According to transition-state theory on r2SCAN+rVV10, the reaction HfCl4 → HfCl3* + Cl* at a full inhibitor layer of CF3C2H4SH (bound by CF3C2H4SH → C3H4SF3* + ½ H2; 5.7 per nm²) on bare ruthenium(0001) (1.57 nm² periodic slab, gas held at 10 Pa) (remark: not checked against measurements; an inhibitor lifts off the surface, over an unknown barrier; from a constrained structure, not a true saddle; includes a rearrangement of the surface; the final products' energy is unknown; the inhibitors move aside, over an unknown barrier; the top may be a constrained point on the way into the layer; with estimated vibrations) has a log10 of the net rate per site in s⁻¹ at 150 °C, for this reaction in the absence of competing ones of -33.5, a log10 of the net rate per site in s⁻¹ at 250 °C, for this reaction in the absence of competing ones of -27.2 and a log10 of the net rate per site in s⁻¹ at 350 °C, for this reaction in the absence of competing ones of -22.8.